crystal  case  functional  remark  result
fluorinated m-HfO2(-111) with 18.3 F/nm²  ligand transfer F* + Sn(acac)2 → acac* + SnF(acac), which hands acac to a top Hf atom (originally bonded to 5 F and 3 O), A = 1.31 nm² per surface cell  r²SCAN+rVV10  this method missed its lab check on barriers; a lower path may exist; the starting site has a lower form; the surface is metastable, as it has a lower form  overall energy barrier, desorption included (largest energy rise from any state to any later state) 1.24 eV
a-In-Zn-O (cation ratio In:Zn = 1:1)  Zn atom (bonded to 4 O; 2.24 Å from the defect) at interstitial H (charge +1; as a hydroxyl; nearest metals Zn at 2.2 Å, Zn at 2.4 Å, Zn at 2.5 Å, In at 2.6 Å and In at 2.7 Å)  r2SCAN  such values missed their lab check; a learned potential made the glass; includes a lasting rearrangement of the glass  ⁶⁷Zn quadrupole coupling C_Q (eQV_zz/h) 18.2 MHz; electric field gradient asymmetry parameter 0.65
a bilayer of MoSSe (S-Mo-Se from the bottom) on MoSe2 in AbA CaC stacking  sites lettered from the bottom, anions in capitals, strained to a common lattice  LDA  not checked against measurements  total energy referenced to the AbA BcB-stacked structure 10.06 meV per unit cell; van der Waals gap (distance between facing atomic planes) 2.969 Å; electrostatic potential jump from the vacuum below to the vacuum above 664.7 mV; interlayer shear mode (SM) frequency for rigid layers 20.1 cm⁻¹; interlayer breathing mode frequency in the rigid-layer approximation 32.2 cm⁻¹
a-InGaZnO4 at a low density of 4.75 g/cm³  O atom (bonded to 2 Ga and 1 Zn; 3.00 Å from the defect) at an O vacancy (charge +2; the missing O was bonded to 1 In, 1 Ga and 1 Zn; nearest metals Zn at 1.7 Å, In at 2.3 Å, Ga at 2.3 Å, Ga at 3.3 Å and Zn at 3.5 Å)  HSE06 on r²SCAN geometries  such values missed their lab check; a learned potential made the glass  ¹⁷O quadrupole coupling C_Q (eQV_zz/h) 4.06 MHz
Pd(111) with subsurface interstitial O  O in its lowest-energy position at depths up to 2.15 Å, 1.7 atoms nm⁻²  BEEF-vdW on rescaled rev-vdW-DF2 geometries  the same calculation in rev-vdW-DF2 missed its lab check on pure metals  absorption energy E_abs (O from gaseous H2O minus H2, negative values exothermic) 2.87 eV; ΔE relative to on-surface O 1.72 eV
transition state of the gas-phase reaction Si(CH3)3(NHSi(CH3)3) + Si(NH2)(OSiH3)3 → Si(CH3)3(NHSi(OSiH3)3) + Si(CH3)3(NH2)  singlet path; second reactant: a molecular model of an amino group on oxide; surface modeled: silicon oxynitride  ωB97X-D3(BJ)  -  imaginary frequency magnitude 164 cm⁻¹; Hirshfeld partial charge summed over the first reactant's atoms 0.32 e
Cl + Hf system (two neutral atoms in free space)  CM-frame energies, classical scattering off the repulsive wall of the lowest electronic state found  scalar-relativistic CCSD(T)  not checked against measurements  diffusion cross-section Q⁽¹⁾ at E = 100 eV 4.16 Å²; diffusion cross-section Q⁽¹⁾ at E = 300 eV 2.54 Å²; diffusion cross-section Q⁽¹⁾ at E = 1000 eV 1.34 Å²
GaMe3 adsorbed on Si(100)-(2×1), with one OH and one H on each dimer, and every OH on the same side of the row  adsorbed without dissociation, 0.85/nm²  rev-vdW-DF2//r²SCAN+rVV10  not checked against measurements  binding energy to the surface (negative if bound) -0.75 eV